Calculated properties

formula; space group; method; remark; highest Γ-point phonon frequency [cm-1]
Ta2Nb2AsSb3; Pmm2, no. 25; r2SCAN; without LO-TO splitting; 241
LiTiPdIn; F-43m, no. 216; PBEsol; without LO-TO splitting; 400